Calculated properties

Formula & System & Functional & Remark & Segregation energy from a substitutional site in bulk RhAl (negative if bound) (most stable site) [eV] \\
\hline
substitutional Mg at the Al site of the Σ5 (310)[001] symmetric tilt grain boundary in CsCl-type RhAl & 0.84 nm² per solute atom & r²SCAN & not checked against measurements & -0.07 \\